We ran r²SCAN on TlSnF7 (P21/c) and found that its electron mass (at 4° from the normal to the bc plane) is 0.40 m_e, its electron mass (at 4° from c) is 0.43 m_e and its electron mass (along b) is 0.45 m_e. We ran r2SCAN+rVV10 on rhombohedral La$_8$As$_4$PS$_3$ (R$\bar{3}$m) and found that its field gradient Vzz (P) is -0.54 ×10²¹ V/m², its field gradient's asymmetry (P) is 0.00, its field gradient Vzz (S) is 0.68 ×10²¹ V/m², its field gradient's asymmetry (S) is 0.81, its quadrupole coupling size (S) is 1.15 MHz and its highest NQR line (S) is 0.632 MHz.